{"compound": "otherwise clean 2×1-reconstructed Si(001) under an in-plane strain of −1.5%", "system": "reaction SiH2Cl* → SiH2* + Cl* (decomposition of an adsorbed fragment; the group's Cl moves to a surface Si atom that is three or more bonds from its site, and its Si atom bonds to a surface Si atom that is two bonds from its site) at the two atoms of one dimer (Si-SiH2Cl and Si-Cl), 2.29 nm² slab cell", "method": "r2SCAN+rVV10", "remark": "a state with two lone dangling bonds may have a lower, spin-polarized form", "formed Cl-Si bond length in the final state (FS) [Å]": 2.08, "d_Si-Si (new bond, final state) [Å]": 2.40}